Calculated properties

| formula | space group | system | method | remark | ideal tensile strength change (σ_alloy − σ_host)/σ_host [%] |
|---|---|---|---|---|---|
| aluminium nitride | P6₃mc, no. 186 | ordered alloy with As substituting for 1 of 8 N atoms, wurtzite, charge-neutral Al₈N₇As supercell, space group P3m1, uniaxial tension along [0001], other stress components relaxed | PBEsol | not checked against measurements; earlier instabilities weren't tested | -33.8 |